DFT results

| Crystal | Symmetry | Method | Remark | E<sub>mix</sub> (ref. BaSiN<sub>2</sub> and BaGeN<sub>2</sub>, both I-42d) [meV atom⁻¹] |
|---|---|---|---|---|
| tetragonal Ba<sub>2</sub>GeN<sub>4</sub>Si | I-4 | r2SCAN50 | doubtful: it includes the strain energy of another functional's geometry | 9.899 |